{"compound": "Zr4CoP", "space_group": "P4/mcc", "system": "point defect Al_Co, 1 out of 4", "method": "DFT-LDA", "electronic density of states near the Fermi level (within about 0.4 eV) [states/eV per atom]": 1.000}
{"compound": "CaAg3Ga2", "space_group": "P6/mmm", "method": "r2SCAN+SOC", "electronic density of states near the Fermi level (within about 0.4 eV) [states/eV per atom]": 0.370}
{"compound": "Mn2Fe3Pd", "space_group": "C2/m", "system": "(010) surface, 3.5-Å-thick slab", "method": "DFT (PBEsol)", "magnetization M [μB/atom]": 2.8}
{"compound": "Cu2Al3", "space_group": "P-3m1", "system": "point defect Mg_Al (11-fold site), 1 out of 18", "method": "DFT (PBEsol)", "energy of substitution [eV]": 0.0}
{"compound": "CdHgS2", "space_group": "R3m", "method": "DFT (PBEsol)", "formation energy from the elements [eV per atom]": -0.4}
{"compound": "Li2PtBr6", "space_group": "P-31m", "system": "sheet, 3 layers", "method": "DFT-LDA", "ionisation energy [eV]": 7.1}
{"compound": "Hf5S6Se2Te2", "space_group": "Cm", "system": "neutral point defect V_Te (site 1 of 2), 30 atoms per supercell", "method": "r2SCAN+D3(BJ)", "mean outward displacement of first-shell atoms from the defect site [Å]": 0.280, "maximum host-atom displacement Δr_max [Å]": 0.330}
{"compound": "ScRuNiSi2", "space_group": "I-4m2", "system": "neutral point defect V_Ru, 25 atoms per supercell", "method": "DFT (PBEsol)", "electronic density of states near the Fermi level (within about 0.4 eV) [states/eV per atom]": 0.484}